Calculated properties

When the reaction Al(C2H5)(Cp)* → Al(C2H5)* + (Cp)* on Al/Cu-terminated θ-CuAl2(101) is calculated with r²SCAN+rVV10//rev-vdW-DF2 (remark: the same calculation in rev-vdW-DF2 missed its lab check), the energy barrier for the surface reaction from the adsorbed initial state is 0.24 eV.